Computed values

At the r2SCAN+U level, VB2O4 (C2/c) shows a total magnetic moment per atom of 0.00 μ_B/atom. At the r2SCAN+U level, Na4UMo4O16 (I41/a) shows an average phonon frequency of the Na atoms of 178 cm^-1, an average phonon frequency of the U atoms of 116 cm^-1, an average phonon frequency of the Mo atoms of 286 cm^-1 and an average phonon frequency of the O atoms of 430 cm^-1. At the r2SCAN level, ZnSiN2 (I-42d) (at 600 K) shows a cubic-to-harmonic force ratio in percent at classical thermal displacements of 18, a percent 4-phonon contribution to τ⁻¹ of heat-carrying phonons of 8 and a coherence contribution to lattice thermal conductivity in percent of 1. At the r2SCAN+U and HSE06 level, InGaVF6 (P312) (remark: signs depend on the cell's orientation) shows a piezoelectric stress coefficient e14 of -0.03 C m⁻² and a piezoelectric stress coefficient e22 of -0.05 C m⁻². At the r2SCAN+SOC level, holes in the valence band of ZnSnAsP (R3m) (remark: The undoped crystal's own electrons and holes change the coefficient by 10 μV/K or more up to 10¹⁹ per cm³ at 600 K and up to 10¹⁹ at 900 K, and the second set's often at heavier doping and lower temperature too. Those values, of which some even have their sign reversed, hang on the gap, and on giving electrons and holes the same relaxation time. r2SCAN usually makes a gap too narrow. HSE06 gives these bands a gap of 0.57 eV) shows a peak thermoelectric power factor per relaxation time at 300 K of 9.0 ×10¹⁰ W/(m K² s), a peak thermoelectric power factor per relaxation time at 600 K of 25 ×10¹⁰ W/(m K² s) and a peak thermoelectric power factor per relaxation time at 900 K of 42 ×10¹⁰ W/(m K² s). According to r2SCAN, LiFeP (P4/nmm) has a ΔE_f of -0.60 eV per atom. According to r2SCAN, NaLa2IrO6 (P21/c) (at 600 K) has an a-axis lattice thermal conductivity of 1.6 W/(m K), a lattice contribution to the b-axis thermal conductivity of 1.7 W/(m K) and a lattice thermal conductivity κ_l in the c direction of 1.7 W/(m K). According to r2SCAN+rVV10, GdAgSe2 (I41md) (remark: has imaginary modes; without LO-TO splitting) has a highest phonon wavenumber at q = 0 (without LO–TO splitting) of 186 cm^-1.